First-principles data

| formula | space group | system | method | remark | most stable charge state (at the core, Fermi level at mid-gap) [e] | most stable charge state (in the bulk, Fermi level at mid-gap) [e] |
|---|---|---|---|---|---|---|
| InP | F-43m | Si on In's site at the P core of the 30° Shockley partial, Burgers vector 1/6⟨112⟩, line along ⟨110⟩, glide plane (111), core structure: glide set, with its core atoms paired along the line, one defect per 16.7 Å of line | HSE06 on r2SCAN geometries | not checked against measurements | 1 | 1 |